Simulation summary

Compound & Symmetry & Method & Hyperbolic bandwidth [eV] & Interband ε$_2$ averaged over 800–2500 nm \\
\hline
trigonal BaCaPd$_2$As$_2$ & No. 164 & r²SCAN & 0.72 & 10 \\
CoNi & P4/nmm & r²SCAN & 0.00 & 41 \\
hexagonal Sr$_3$ZnAl$_3$Ge$_2$ & No. 189 & r²SCAN & 0.00 & 29 \\
rhombohedral BaAg$_2$Al & No. 166 & r²SCAN & 0.00 & 20 \\
monoclinic Y$_2$PdAg & No. 11 & r²SCAN & 0.00 & 37 \\
Y2MgRh4Si3 & P-4m2 & r²SCAN & 0.00 & 36 \\
tetragonal SrCuAl$_3$ & No. 107 & r²SCAN & 0.00 & 24 \\
orthorhombic Sc$_6$IrAg$_5$ & No. 71 & r²SCAN & 0.00 & 20 \\
tetragonal Pd$_6$GaAl$_2$ & No. 136 & r²SCAN & 0.00 & 38 \\
orthorhombic Y$_2$AgSn$_3$ & No. 69 & r²SCAN & 0.00 & 50 \\
tetragonal BaGa$_4$Ge$_3$ & No. 123 & r²SCAN & 0.00 & 34 \\
tetragonal Sc$_3$RhGa$_{12}$ & No. 123 & r²SCAN & 0.00 & 56 \\